Calculated properties

Ba₄OF₆ (P4₂/nmc, tetragonal), temperature: 300, mass of: Ba, mass: 300.0 by Boltzmann equation in r2SCAN, with Ba's mass set to 300 → relative coherence contribution to the lattice thermal conductivity at 300 K (BTE, r2SCAN, one element's mass changed) 6.23 %, four-phonon scattering fraction for heat-carrying modes at 300 K from the Boltzmann transport equation with r2SCAN and an altered atomic mass for one element 8.1 %, mean free path above which phonons carry half of the heat at 300 K (Boltzmann transport equation, r²SCAN, altered mass for one element) 52.7 nm, lattice thermal conductivity along the a axis at 300 K from the Boltzmann transport equation in r2SCAN with the atomic mass of one element changed 4.02 W m⁻¹ K⁻¹, κ_L along b at 300 K (r2SCAN, phonon BTE, modified mass for one element) 4.02 W m⁻¹ K⁻¹, r²SCAN Boltzmann transport lattice thermal conductivity κ_lat along c at 300 K with an artificial mass for one element 3.61 W m⁻¹ K⁻¹
KNbO₂(SeO₄)·H₂O (P2₁/c, monoclinic), temperature: 300, mass of: Nb, mass: 50.9 by Boltzmann equation in r2SCAN, with Nb's mass set to 50.9 → relative coherence contribution to the lattice thermal conductivity at 300 K (BTE, r2SCAN, one element's mass changed) 40.00 %, four-phonon scattering fraction for heat-carrying modes at 300 K from the Boltzmann transport equation with r2SCAN and an altered atomic mass for one element 24.0 %, mean free path above which phonons carry half of the heat at 300 K (Boltzmann transport equation, r²SCAN, altered mass for one element) 11.9 nm, lattice thermal conductivity along the a axis at 300 K from the Boltzmann transport equation in r2SCAN with the atomic mass of one element changed 1.30 W m⁻¹ K⁻¹, κ_L along b at 300 K (r2SCAN, phonon BTE, modified mass for one element) 1.31 W m⁻¹ K⁻¹, r²SCAN Boltzmann transport lattice thermal conductivity κ_lat along c at 300 K with an artificial mass for one element 1.30 W m⁻¹ K⁻¹
CsLiZnS₂ (I4̄m2, tetragonal), temperature: 300, mass of: Cs, mass: 23.0 by Boltzmann equation in r2SCAN, with Cs's mass set to 23 → relative coherence contribution to the lattice thermal conductivity at 300 K (BTE, r2SCAN, one element's mass changed) 2.37 %, four-phonon scattering fraction for heat-carrying modes at 300 K from the Boltzmann transport equation with r2SCAN and an altered atomic mass for one element 10.7 %, mean free path above which phonons carry half of the heat at 300 K (Boltzmann transport equation, r²SCAN, altered mass for one element) 16.5 nm, lattice thermal conductivity along the a axis at 300 K from the Boltzmann transport equation in r2SCAN with the atomic mass of one element changed 5.31 W m⁻¹ K⁻¹, κ_L along b at 300 K (r2SCAN, phonon BTE, modified mass for one element) 5.31 W m⁻¹ K⁻¹, r²SCAN Boltzmann transport lattice thermal conductivity κ_lat along c at 300 K with an artificial mass for one element 1.50 W m⁻¹ K⁻¹
sulvanite-type Cu₃TaTe₄, temperature: 300, mass of: Ta, mass: 28.0 by Boltzmann equation in r2SCAN, with Ta's mass set to 28 → relative coherence contribution to the lattice thermal conductivity at 300 K (BTE, r2SCAN, one element's mass changed) 1.12 %, four-phonon scattering fraction for heat-carrying modes at 300 K from the Boltzmann transport equation with r2SCAN and an altered atomic mass for one element 10.1 %, mean free path above which phonons carry half of the heat at 300 K (Boltzmann transport equation, r²SCAN, altered mass for one element) 75.0 nm, lattice thermal conductivity along the a axis at 300 K from the Boltzmann transport equation in r2SCAN with the atomic mass of one element changed 4.88 W m⁻¹ K⁻¹, κ_L along b at 300 K (r2SCAN, phonon BTE, modified mass for one element) 4.88 W m⁻¹ K⁻¹, r²SCAN Boltzmann transport lattice thermal conductivity κ_lat along c at 300 K with an artificial mass for one element 4.88 W m⁻¹ K⁻¹
spinel ZnSc₂Se₄, temperature: 300, mass of: Zn, mass: 300.0 by Boltzmann equation in r2SCAN+rVV10, with Zn's mass set to 300 → relative coherence contribution to the lattice thermal conductivity at 300 K (BTE, r2SCAN, one element's mass changed) 4.80 %, four-phonon scattering fraction for heat-carrying modes at 300 K from the Boltzmann transport equation with r2SCAN and an altered atomic mass for one element 7.9 %, mean free path above which phonons carry half of the heat at 300 K (Boltzmann transport equation, r²SCAN, altered mass for one element) 103.9 nm, lattice thermal conductivity along the a axis at 300 K from the Boltzmann transport equation in r2SCAN with the atomic mass of one element changed 4.53 W m⁻¹ K⁻¹, κ_L along b at 300 K (r2SCAN, phonon BTE, modified mass for one element) 4.53 W m⁻¹ K⁻¹, r²SCAN Boltzmann transport lattice thermal conductivity κ_lat along c at 300 K with an artificial mass for one element 4.53 W m⁻¹ K⁻¹
MgBeTe₂ (I4̄2d, tetragonal), temperature: 300, mass of: Mg, mass: 65.4 by Boltzmann equation in r2SCAN+rVV10, with Mg's mass set to 65.4 → relative coherence contribution to the lattice thermal conductivity at 300 K (BTE, r2SCAN, one element's mass changed) 1.04 %, four-phonon scattering fraction for heat-carrying modes at 300 K from the Boltzmann transport equation with r2SCAN and an altered atomic mass for one element 8.5 %, mean free path above which phonons carry half of the heat at 300 K (Boltzmann transport equation, r²SCAN, altered mass for one element) 132.0 nm, lattice thermal conductivity along the a axis at 300 K from the Boltzmann transport equation in r2SCAN with the atomic mass of one element changed 10.27 W m⁻¹ K⁻¹, κ_L along b at 300 K (r2SCAN, phonon BTE, modified mass for one element) 10.27 W m⁻¹ K⁻¹, r²SCAN Boltzmann transport lattice thermal conductivity κ_lat along c at 300 K with an artificial mass for one element 8.85 W m⁻¹ K⁻¹
ordered ZnTe₀.₂₅S₀.₇₅ (R3m, rhombohedral), temperature: 300, grain: 20, mass of: S, mass: 79.0 by Boltzmann equation in r2SCAN+rVV10, with S's mass set to 79 → relative coherence contribution to the lattice thermal conductivity at 300 K (BTE, r2SCAN, one element's mass changed) 2.00 %, four-phonon scattering fraction for heat-carrying modes at 300 K from the Boltzmann transport equation with r2SCAN and an altered atomic mass for one element 16.0 %, mean free path above which phonons carry half of the heat at 300 K (Boltzmann transport equation, r²SCAN, altered mass for one element) 81.8 nm, lattice thermal conductivity along the a axis at 300 K from the Boltzmann transport equation in r2SCAN with the atomic mass of one element changed 12.94 W m⁻¹ K⁻¹, κ_L along b at 300 K (r2SCAN, phonon BTE, modified mass for one element) 12.94 W m⁻¹ K⁻¹, r²SCAN Boltzmann transport lattice thermal conductivity κ_lat along c at 300 K with an artificial mass for one element 9.40 W m⁻¹ K⁻¹
Cu2CdSiS4 (Pmn21), temperature: 300, mass of: Cd, mass: 55.9 by Boltzmann equation in r2SCAN, with Cd's mass set to 55.9 → relative coherence contribution to the lattice thermal conductivity at 300 K (BTE, r2SCAN, one element's mass changed) 4.18 %, four-phonon scattering fraction for heat-carrying modes at 300 K from the Boltzmann transport equation with r2SCAN and an altered atomic mass for one element 13.0 %, mean free path above which phonons carry half of the heat at 300 K (Boltzmann transport equation, r²SCAN, altered mass for one element) 108.8 nm, lattice thermal conductivity along the a axis at 300 K from the Boltzmann transport equation in r2SCAN with the atomic mass of one element changed 4.02 W m⁻¹ K⁻¹, κ_L along b at 300 K (r2SCAN, phonon BTE, modified mass for one element) 3.41 W m⁻¹ K⁻¹, r²SCAN Boltzmann transport lattice thermal conductivity κ_lat along c at 300 K with an artificial mass for one element 4.36 W m⁻¹ K⁻¹